Computed values

crystal & space group & functional & remark & E$_{mix}$ (ref. Cu$_{2}$CdGeTe$_{4}$ and Cu$_{2}$ZnGeTe$_{4}$, both C2) [meV atom⁻¹] \\
\hline
Cu$_{4}$ZnCdGe$_{2}$Te$_{8}$ & C2 & DFT-LDA & doubtful: it includes the strain energy of another functional's geometry & 2.437 \\